| Formula | Symmetry | System | Method | Remark | Result |
|---|---|---|---|---|---|
| CrPCl | - | isolated sheet, double layer, interlayer rotation 180°, P at the Cr top site | HSE06 hybrid DFT | - | net spin moment 0.7 Bohr magnetons per atom |
| SnS2 | - | isolated sheet, double layer, interlayer rotation 180°, S at the Sn top site | r2SCAN+rVV10 | - | valence band maximum below the vacuum level 7.1 eV |
| NbWS2Te2 | P3m1 | - | PBE+D3(BJ) | - | formation enthalpy -0.6 eV/atom |
| BaNi2As2 | C2/m | - | DFT (PBE) | - | DOS near E_F (about ±0.4 eV) 0.788 states/eV per atom |
| Nb6IrAu | P-4m2 | (2,2) superlattice | SCAN | - | DOS near E_F (about ±0.4 eV) 0.878 states/eV per atom |
| ZrTi2VSi4 | Pmmm | - | PET-OMAD-S (machine-learned potential) | - | polycrystalline shear modulus in the Voigt-Reuss-Hill approximation 50.51 GPa; polycrystalline Young's modulus (Hill) 134.8 GPa; Hill-averaged Poisson ratio 0.334; isotropic aggregate V_P 6.380 km s⁻¹; aggregate shear-wave velocity V_S 3.183 km s⁻¹; θ_D from the mean sound velocity 435.2 K |
| Bi2Te2S | - | sheet | rVV10 | - | valence band maximum below the vacuum level 5.5 eV |
| Mg3AsP | P-3m1 | (2,2) superlattice | DFT (PBEsol) | - | elastic stiffness c33 98.67 GPa; elastic stiffness c44 30.29 GPa; Hill-averaged Poisson ratio 0.302; isotropic aggregate V_P 5.739 km s⁻¹; aggregate shear-wave velocity V_S 3.059 km s⁻¹; θ_D from the mean sound velocity 374.2 K |
| 4H-Ag | P63/mmc | - | WC | - | DOS near E_F (about ±0.4 eV) 0.271 states/eV per atom |
| CoRh | P4/nmm | (2,2) superlattice | PET-OMat-S (machine-learned potential) | - | polycrystalline shear modulus in the Voigt-Reuss-Hill approximation 115.9 GPa; polycrystalline Young's modulus (Hill) 284.4 GPa; Hill-averaged Poisson ratio 0.227; isotropic aggregate V_P 5.546 km s⁻¹; aggregate shear-wave velocity V_S 3.295 km s⁻¹; θ_D from the mean sound velocity 466.9 K |
| WTe2 | - | isolated sheet | rev-vdW-DF2 | - | calculated electronic band gap 1.1 eV |
| HfSTe | - | isolated sheet | DFT (PBE) | doubtful | valence band maximum below the vacuum level 4.7 eV |
| PtSSe | - | isolated sheet, double layer, interlayer rotation 180°, Se–Se eclipsed across the interface | r2SCAN+rVV10 | - | binding energy per unit area between the two layers 0.326 J m⁻² |
| VS2 | - | sheet, two layers, turned 180°, S over V | DFT-LDA | - | DOS near E_F (about ±0.2 eV) 0.958 states/eV per atom; highest spin moment of any atom 0.000 μ_B |
| Na2TaNbO6 | R3 | - | r2SCAN meta-GGA | doubtful | harmonic mean of the directional hole effective masses 4.375 m_e |
| TaNbAsP | Imm2 | (1,1) superlattice | rSCAN | - | formation enthalpy -0.9 eV/atom |